DFT results

zinc-blende ZnS (F4̄3m)
functional: WC
energy relative to the P63mc (form 1) structure: 0.24 meV/atom

3C-SiC (F-43m)
functional: LDA
remark: doubtful: it includes the strain energy of another functional's geometry
energy relative to the P63mc (form 1) structure: 1.23 meV/atom